Simulation summary

r2SCAN+U run on cubic Fe2Sc2O7 in No. 227 finished: average Bader volume per Fe atom = 6.8 Å³, average Bader volume per Sc atom = 8.6 Å³, average Bader volume per O atom = 11.9 Å³
r²SCAN run on orthorhombic YCu5Al in No. 62 finished: average Bader volume per Y atom = 14.6 Å³, average Bader volume per Cu atom = 14.9 Å³, average Bader volume per Al atom = 11.2 Å³
r2SCAN+rVV10 run on monoclinic RbKTl2Br4 in No. 10 finished: average Bader volume per Rb atom = 28.4 Å³, average Bader volume per K atom = 22.4 Å³, average Bader volume per Tl atom = 33.7 Å³, average Bader volume per Br atom = 44.0 Å³
r²SCAN run on hexagonal U3TiGe5 in No. 193 finished: average Bader volume per U atom = 20.9 Å³, average Bader volume per Ti atom = 10.9 Å³, average Bader volume per Ge atom = 21.8 Å³